Zr2Ni4GaSb (P-3m1) by HISS => density of states within about 0.4 eV of the Fermi level 0.356 states/eV per atom
MgSnO2 (Pmm2), Ge substituting for Sn (GeSn) (site 1 of 2), 1 out of 6 by DSH => computed widest gap near the Fermi level 2.554 eV, computed gap between filled and empty levels 2.554 eV
Ca2FeSbO6 (P21/c) by r2SCAN+rVV10 (remark: not the ground state) => largest spin moment on one atom 4.070 μB
YAlSi2 (P-3m1), (10-11) facet, 6.7 Å thick film by vdW-DF2 => density of states within about 0.2 eV of the Fermi level 0.607 states/eV per atom
MgPb2Se3 (P-3m1), Te substituting for Se (TeSe) (next to 6 Pb), 1 out of 12 by DFT-r2SCAN => substitution energy 0.62 eV
RuCoNi2 (P-6m2), (11-20) surface, 5.1 Å film by BEEF-vdW => density of states within about 0.2 eV of the Fermi level 1.561 states/eV per atom, spin polarisation near the Fermi level -39.82 %, largest spin moment on one atom 1.916 μB
Bi4SnSiO10 (Cm) by DFT-PBEsol => hole mass (harmonic mean over directions) 1.432 m_e, median energy of the optical transitions 6.454 eV
Ta4Nb5 (I4/mmm), (100) facet, 9.8 Å thick film by DFT-HSE06 => density of states within about 0.2 eV of the Fermi level 0.632 states/eV per atom
Hf3Co2Ga4 (P-6) by SevenNet-0 (machine-learned potential) (remark: doubtful: it relaxed to a cell whose proportions differ from the given one's by over 8%) => bulk modulus 121 GPa
ScZrZn2 (Cmcm), (010) facet, 4.7 Å thick film by r2SCAN+D3(BJ)-ATM => work function 3.46 eV
α-RuP4 (P21/c) by DFT-HSE06 => computed band gap 1.50 eV [lab value: band gap = 0.38 eV (r, CdP4 type, powder, 300 to 500 K, thermal gap, twice the resistivity activation energy, resistivity vs temperature)]
MoReS4 (Pm), sheet, 2 layers by r2SCAN+D3(BJ) => ionization potential 4.86 eV
Pt3Al (I4/mcm), Pd substituting for Pt (PdPt) (site 1 of 2), 1 out of 24 by r2SCAN+rVV10 => substitution energy 0.12 eV
TiTaCN (R3m), (11-20) facet, 7.7 Å thick film by DFT-HSE06 (remark: doubtful: it includes the strain energy of another functional's geometry) => surface energy 3.19 J/m²
LaCu4Ga6 (P-6m2) by r2SCAN+D4 => density of states within about 0.4 eV of the Fermi level 0.300 states/eV per atom
Pd2NiAu (P4/mmm) by DFT-r2SCAN => density of states within about 0.2 eV of the Fermi level 0.742 states/eV per atom, mean Fermi velocity 3.863 10⁵ m/s, spin polarisation near the Fermi level -66.37 %, largest spin moment on one atom 1.105 μB
VNi5 (Cmmm) by DFT-PBEsol => computed band gap 0.00 eV
RhCo4Pt3 (C2/m), (010) facet, 4.0 Å thick film by DFT-r2SCAN => work function 4.70 eV
PtAg7 (Fm-3m), neutral Pt vacancy, 32-atom cell by DFT-HSE06 => density of states within about 0.4 eV of the Fermi level 0.231 states/eV per atom
Sc2CuAl (P4/mmm) by DFT-PBEsol => bulk modulus 88 GPa
WPt8 (I4/mmm), (001) facet, 3.9 Å thick film by DFT-r2SCAN => work function 5.62 eV
HfTiO4 (Pnc2), neutral vacant Ti site (VTi), vs. pure elements, 24 atoms/cell by DFT-HSE06 => formation energy 16.86 eV
Hf2CN4 (P-3m1), (10-11) surface, 14.2 Å film by WC (remark: doubtful: it includes the strain energy of another functional's geometry) => surface energy 1.03 J/m²
Cd3Zn2Te5 (I-4m2), (100) surface, 4.5 Å film by DFT-HSE06 => mean distance to the nearest neighbour 2.663 Å, distance between the film's outermost nuclei 2.791 Å, shortest distance between two atoms 2.579 Å
Sc2RuNi (Fm-3m), (110) facet, 4.4 Å thick film by DFT-HSE06 (remark: doubtful: it includes the strain energy of another functional's geometry) => surface energy 1.71 J/m²
Ga4Al4N7As (Cm), neutral vacant Ga site (VGa) (site 1 of 4), vs. pure elements, 32 atoms/cell by DFT-PBEsol (remark: doubtful: a missing or small moment may come from starting with too little spin, or none) => formation energy 0.20 eV
GeSi2 (Pmna), B substituting for Si (BSi) (next to 4 Si), 1 out of 16 by DFT-PBEsol (remark: doubtful) => computed widest gap near the Fermi level 0.218 eV, computed gap between filled and empty levels 0.000 eV
AlB2-type ZrB2 (P6/mmm), Sb substituting for Zr (SbZr), doped with 12.5% antimony by DFT-PBEsol => density of states within about 0.4 eV of the Fermi level 0.162 states/eV per atom
InAl3PAs3 (Pmm2), Zn substituting for Al (ZnAl) (site 3 of 3), 1 out of 12 by DFT-HSE06 => computed widest gap near the Fermi level 1.760 eV, computed gap between filled and empty levels 0.000 eV
IrPt2Al3 (Fmmm), Zn substituting for Al (ZnAl) (next to 4 Al, 2 Ir and 6 Pt), 1 out of 12 by DFT-r2SCAN => density of states within about 0.4 eV of the Fermi level 0.215 states/eV per atom
CeNbO4 (I41/a) by DFT-HSE06 => net magnetic moment 0.17 μB per atom
NiSnSb (Pmn21), Co substituting for Ni, 1 in 8 by DFT-r2SCAN => density of states within about 0.4 eV of the Fermi level 0.376 states/eV per atom